First-principles data

r2SCAN run on Ba2FeNbO6 (P4/mmm), spins alternating (100) planes (remark: doubtful: it includes the strain energy of another functional's geometry) finished: energy relative to the ferromagnetically initialized state = -89.27 meV per Fe atom
LDA run on LaFeO3 (R-3c), spins alternating (0001) planes (remark: doubtful: it includes the strain energy of another functional's geometry) finished: energy relative to the ferromagnetically initialized state = 72.87 meV per Fe atom
PBE+U run on NaFeF3 (sodium iron trifluoride) (Cmcm), non-spin-polarized (remark: doubtful: it includes the strain energy of another functional's geometry) finished: energy relative to the ferromagnetically initialized state = 2129 meV per Fe atom
optB88-vdW run on CsFe2SiAs (I4mm), no spin (remark: doubtful: it includes the strain energy of another functional's geometry) finished: energy relative to the ferromagnetically initialized state = 108.3 meV per Fe atom